SrHgSi (space group P63/mmc), uniaxial [0001] strain of +0.8% | PET-MAD-S 1.6 (machine-learned potential) | volume per atom 26.2 Å³/atom
Ca2GeSiN4 (space group I-4) | DFT-PBEsol | E_form -1.09 eV atom⁻¹